{"formula": "elemental ruthenium", "sg": "No. 194", "case": "Te substituting for Ru at the unstable stacking fault for 1/3[-12-10] slip on (10-10)", "xc": "r2SCAN", "Bader charge of Te (on the site nearest the fault plane) [e]": 0.16, "distance from Te to its nearest atom (on the site nearest the fault plane) [Å]": 2.567, "Bader charge of Te (far from the fault) [e]": 0.16, "distance from Te to its nearest atom (far from the fault) [Å]": 2.702, "relaxation volume (far from the fault) [Å³]": 6.3}
{"formula": "carborundum", "sg": "No. 216", "case": "tellurium at a substitutional silicon site at the extrinsic stacking fault on the (111) plane, defect charge of 0", "xc": "r2SCAN", "remark": "the charge may not stay on the guest", "Bader charge of Te (on the site nearest the fault plane) [e]": 1.26, "distance from Te to its nearest atom (on the site nearest the fault plane) [Å]": 2.117, "Bader charge of Te (far from the fault) [e]": 1.55, "distance from Te to its nearest atom (far from the fault) [Å]": 2.056, "relaxation volume (far from the fault) [Å³]": 8.2}